First-principles data

crystal; space group; case; theory; remark; result
BN; F-43m, no. 216; N on the B site (NB), total magnetization (μB): 1 for q = +1, 0 for q = 0; DD-r²SCAN; such values missed their lab check; "photoluminescence linewidth at 0 K for recombination of a conduction-band electron with the defect in charge state +1 0.73 eV; photoluminescence linewidth at 0 K for recombination of a valence-band hole with the defect in charge state 0 0.73 eV"
ordered Mg0.125Zn0.875Se; F-43m, no. 216; Cd-for-Zn substitution (CdZn), ordered alloy, Wyckoff position 4b, coordinated by 4 Se at an average distance of 2.47 Å; DD-RSH-CAM; -; "minimum Cd–Se interatomic distance in charge state 0 2.59 Å; Δr(Cd) from the lattice site, q = 0 0.02 Å"
c-In2O3; -; Zr-for-In substitution neighboring a Mg-for-In substitution (ZrIn–MgIn), charge +1, spin 1/2, on the In site with 6 O at a mean 2.18 Å and the In site with 6 O at a mean 2.19 Å, about C1 symmetry, nucleus: In with 6 O at 2.12 to 2.32 Å, 4.82 Å from the atom with the most spin; DD-PBE0 on HSE06 geometries; the isotropic part lacks core polarization; "¹¹⁵In isotropic hyperfine constant -56.3 MHz; anisotropic ¹¹⁵In hyperfine interaction constant b (A∥ = a + 2b) 1.52 MHz"
parallel-plate capacitor of wurtzite-type Ga0.67Sc0.33N(0001) with both Pd(111) plates grounded; -; 8-cation-layer monodomain film, minority cations ordered in zigzag chains, sharp interfaces, fcc Pd electrodes strained to the film lattice, layer index increasing in the direction of the polarization; r²SCAN+rVV10; not checked against measurements; "DOS(E_F) of cation plane 1 0.036 per eV per cation; DOS(E_F) of cation plane 2 0.0052 per eV per cation; DOS(E_F) of cation plane 3 0.00075 per eV per cation; DOS(E_F) of cation plane 4 0.00015 per eV per cation; DOS(E_F) of cation plane 5 0.00030 per eV per cation; DOS(E_F) of cation plane 6 0.0014 per eV per cation"
gaseous InH(OH)2; -; name: hydridodihydroxoindium; G0W0@ωB97X-D3(BJ)//ωB97X-D3(BJ); not checked against measurements; "IE of occupied level 8, numbered from the top with degenerate levels merged 25.3 eV; IE of occupied level 9, numbered from the top with degenerate levels merged 30.0 eV"
B-Ta2O5; -; Co-for-Ta substitution (CoTa); DD-RSH-CAM; "less sure for a partly filled d or f shell; the carriers may be the host's own; a charge may not be stable; this method missed its lab check"; "(4+/2+) thermodynamic transition level above the valence band edge 1.81 eV; (4+/2+) thermodynamic transition level below the conduction band edge 3.84 eV"
m-ZrO2; -; Cr-for-Zr substitution (CrZr), charge +1, spin 1/2, about C1 symmetry, nucleus: Zr with 7 O at 2.03 to 2.30 Å, 3.13 Å from the atom with the most spin; HSE06; -; "spin density integrated over the atom's Voronoi cell 0.005 electrons; local s-channel spin population (PAW-sphere projection) 0.003 electrons; spin-up minus spin-down p occupation in the atom's PAW sphere 0.001 electrons; d-projected spin magnetization within the atom's PAW sphere 0.002 electrons"
the reaction Sc(N(CH3)2)3(g) + 3 SiH2I2(g) → ScSi(s) + 2 SiHI3(g) + 3 CH3NCH2(g) + 7/2 H2(g); -; -; RPBE//rev-vdW-DF2; this method missed its lab check, putting depositions too far uphill; "ΔE_elec of reaction 2.48 eV; Gibbs free energy change at 200 °C for gaseous reactants and products each at 1 bar -0.70 eV; Gibbs free energy change at 300 °C for gaseous reactants and products each at 1 bar -1.25 eV; Gibbs free energy change at 400 °C for gaseous reactants and products each at 1 bar -1.82 eV"
amorphous indium gallium oxide with an atomic In:Ga ratio of 1:5; -; "O atom (bonded to 1 In and 2 Ga; 3.99 Å from the defect) at interstitial H (charge -1; as H on metal; nearest metals Ga at 1.5 Å, Ga at 2.6 Å, Ga at 2.7 Å, In at 2.8 Å and Ga at 3.1 Å)"; r2SCAN; "not checked against measurements; a learned potential made the glass; usually not the lowest form at this charge; includes a lasting rearrangement of the glass; without the cell's charged background, about 0.2 eV higher per unit of positive charge; with the core hole its sign may differ"; "initial-state O 1s binding energy relative to the average for oxygen in the defect-free film -0.49 eV; initial-state contribution to the O 1s binding energy shift, referenced to the same atom with no defect present -0.20 eV"
ZrN; Fm-3m, no. 225; Pd diffusion via vacancies, on the N sublattice, in a pair with one N vacancy; RPBE on r²SCAN geometries; the same calculation in r2SCAN missed its lab check; extrinsic diffusion activation energy (fixed vacancy concentration) 3.09 eV
GaP; F-43m, no. 216; As_Ga at the P core of the perfect 60° dislocation, Burgers vector 1/2⟨110⟩, line along ⟨110⟩, glide plane (111), core structure: glide set, with a 5/7 ring and a single period, one defect per 15.4 Å of line; r2SCAN; this method missed its lab check in Si; "binding energy to the dislocation (positive = attractive) for a mid-gap Fermi level, charge state 0 at the core and +1 in the bulk 1.23 eV; defect–dislocation binding energy for q = +2, positive for attraction 1.36 eV; defect–dislocation binding energy for q = +1, positive for attraction 0.83 eV; defect–dislocation binding energy for q = 0, positive for attraction 1.17 eV"
GaF3(01-12) at its fivefold site; -; reaction Ga(tfac)3* → Ga vacancy + Ga(tfac)3(g) (tfac = trifluoroacetylacetonate) at a top Ga atom (originally bonded to 5 F), 2.01 nm² cell; ωB97M-V//r²SCAN+rVV10; "not checked against measurements; a state may be metastable"; desorption energy of the volatile etch product 3.00 eV